When CsHg2VCl8 (P-1) is calculated with r2SCAN+rVV10, the E(VB) − E(VB−1) in the spin channel of the valence-band maximum is 0.07 eV.
When monoclinic lanthanum copper oxide La<sub>2</sub>Cu<sub>2</sub>O<sub>5</sub> (C2/m, #12) is calculated with DFT-r2SCAN, the E(VB) − E(VB−1) in the spin channel of the valence-band maximum is 0.01 eV.
When δ-Mn<sub>2</sub>GeO<sub>4</sub> is calculated with r2SCAN+U, the E(VB) − E(VB−1) in the spin channel of the valence-band maximum is 0.00 eV.
When triclinic nickel chromium oxide NiCr<sub>2</sub>O<sub>6</sub> (P-1, #2) is calculated with r2SCAN+U, the E(VB) − E(VB−1) in the spin channel of the valence-band maximum is 0.05 eV.
We ran r2SCAN+rVV10 on rhombohedral cobalt platinum oxide CoPt<sub>3</sub>O<sub>8</sub> (R-3m, #166) and found that its E(VB) − E(VB−1) in the spin channel of the valence-band maximum is 0.04 eV.
When monoclinic thallium bismuth plutonium telluride Tl<sub>3</sub>Bi<sub>2</sub>PuTe<sub>6</sub> (C2/m, #12) is calculated with r2SCAN+rVV10, the E(VB) − E(VB−1) in the spin channel of the valence-band maximum is 0.22 eV.
We ran DFT-r2SCAN on orthorhombic MnSiN<sub>2</sub> (Pna2<sub>1</sub>, #33) and found that its E(VB) − E(VB−1) in the spin channel of the valence-band maximum is 0.15 eV.
We ran DFT-r2SCAN on trigonal thallium manganese protactinium oxide TlMnPaO<sub>6</sub> (P312, #149) and found that its E(VB) − E(VB−1) in the spin channel of the valence-band maximum is 0.04 eV.
We ran r2SCAN+U on Rb2MgNiF6 (P4/mmm) and found that its E(VB) − E(VB−1) in the spin channel of the valence-band maximum is 0.00 eV.
When monoclinic Sr<sub>4</sub>LaFe<sub>4</sub>CrO<sub>15</sub> (Cm, #8) is calculated with r2SCAN+U, the E(VB) − E(VB−1) in the spin channel of the valence-band maximum is 0.08 eV.
When monoclinic cesium cerium yttrium sulfide Cs<sub>3</sub>CeY<sub>2</sub>S<sub>6</sub> (C2/m, #12) is calculated with r2SCAN+rVV10, the E(VB) − E(VB−1) in the spin channel of the valence-band maximum is 1.99 eV and the separation of the valence-band edges of the two spin channels is 1.97 eV.
When rhombohedral cesium neptunium fluoride CsNpF<sub>6</sub> (R-3, #148) is calculated with DFT-r2SCAN, the E(VB) − E(VB−1) in the spin channel of the valence-band maximum is 0.50 eV and the separation of the valence-band edges of the two spin channels is 2.65 eV.